A substitutional selenium impurity at the germanium site in zincblende GeSi (ordered approximant, q = +1 defect with 1 unpaired e⁻, 1E20 defects/cc, free-carrier scattering not included) was studied in PBEsol (partly with r²SCAN force constants) + T-matrix and Boltzmann transport (remark: the same calculation in r2SCAN missed its lab check on dopants that give free carriers; leaves out scattering by the defect's spin or reorientation; from a small supercell, whose images affect the defect strongly; the real, disordered material conducts heat much less well), where its phonon thermal conductivity at 300 K with the defect's mass mismatch but unchanged force constants equals 108 W/m-K and its κ_lat at 300 K with the defect modeled as a pure force-constant perturbation equals 47.9 W/m-K.
Within GGA-PBEsol, a (110) superlattice of rutile TiO2 and SiO2 (3 and 1 cation planes in turn, stress-free, space group Pmma, the ideal rutile cell's axes a ≤ b) (remark: the same calculation in PBEsol on the r2SCAN+rVV10 structure missed its lab check; functionals give different space groups) is found to have an optical dielectric constant along the a axis of 6.29, a bb component of the electronic dielectric tensor of 6.29 and an ε^∞_cc of 7.72.